DFT results

Ag2V3S6Se (space group P-62m), (10-10) surface, 4.7 Å film
functional: r²SCAN
density of electronic states g(E) within roughly 0.2 eV on either side of the Fermi level: 0.547 states/eV per atom

Ir2P2Y, (100)-cut slab, around 8 Å in thickness, indices relative to the ordered structure's axes, outermost Ir exchanged for Pt
functional: N12
density of electronic states g(E) within roughly 0.2 eV on either side of the Fermi level: 0.583 states/eV per atom